DFT results

HSE run on HfO2 (Pca21, #29), titanium substituting for hafnium adjacent to magnesium substituting for hafnium, charge -1, spin 1/2, about C1 symmetry, nucleus: O with 3 Hf at 2.03 to 2.22 Å, 2.58 Å from the atom with the most spin (remark: this charge is never the stable one; the electron may be partly the host's own) finished: principal ¹⁷O hyperfine value (smallest in size) = -1.13 MHz, principal ¹⁷O hyperfine value (middle in size) = -1.36 MHz, principal ¹⁷O hyperfine value (largest in size) = -38.2 MHz, core-polarization part of the isotropic ¹⁷O hyperfine coupling = 10.3 MHz
HSE run on alpha-Al2O3 (R-3c, #167), beryllium substituting for aluminum, charge +2, spin 3/2, about C3 symmetry, nucleus: O with 1 Be at 1.58 Å and 3 Al at 1.88 to 2.05 Å, 2.76 Å from the atom with the most spin, mean of 3 alike finished: principal ¹⁷O hyperfine value (smallest in size) = 0.02 MHz, principal ¹⁷O hyperfine value (middle in size) = 0.85 MHz, principal ¹⁷O hyperfine value (largest in size) = -5.32 MHz, core-polarization part of the isotropic ¹⁷O hyperfine coupling = 1.76 MHz
HSE run on HfZrO4 (Pc), Al on Zr's site next to Ta on Hf's site, polar orthorhombic phase, Hf and Zr in alternate (001) planes, charge -1, spin 1/2, about C1 symmetry, nucleus: O with 1 Ta at 2.01 Å, 1 Zr at 2.14 Å and 1 Hf at 2.16 Å, 2.01 Å from the atom with the most spin finished: principal ¹⁷O hyperfine value (smallest in size) = -1.98 MHz, principal ¹⁷O hyperfine value (middle in size) = 5.17 MHz, principal ¹⁷O hyperfine value (largest in size) = 7.60 MHz, core-polarization part of the isotropic ¹⁷O hyperfine coupling = 0.20 MHz
HSE run on monoclinic ZrO2, hydrogen at an interstitial site adjacent to calcium substituting for zirconium, charge 0, spin 1/2, about C1 symmetry, nucleus: O with 3 Zr at 2.11 to 2.17 Å and 1 O at 2.30 Å, 2.3 Å from the atom with the most spin (remark: this charge is never the stable one) finished: principal ¹⁷O hyperfine value (smallest in size) = -1.70 MHz, principal ¹⁷O hyperfine value (middle in size) = -2.68 MHz, principal ¹⁷O hyperfine value (largest in size) = -157 MHz, core-polarization part of the isotropic ¹⁷O hyperfine coupling = 44.2 MHz
HSE run on beta-Ga2O3 (C2/m), Fe on Ga's site next to Mg on Ga's site, charge +1, spin 3/2, on the Ga site with 6 O at a mean 2.00 Å and the Ga site with 6 O at a mean 2.00 Å, about C1 symmetry, nucleus: O with 1 Fe at 1.83 Å and 2 Ga at 1.91 to 2.05 Å, 1.83 Å from the atom with the most spin (remark: the ground state is unsure) finished: principal ¹⁷O hyperfine value (smallest in size) = 6.68 MHz, principal ¹⁷O hyperfine value (middle in size) = -8.25 MHz, principal ¹⁷O hyperfine value (largest in size) = -19.9 MHz, core-polarization part of the isotropic ¹⁷O hyperfine coupling = 1.70 MHz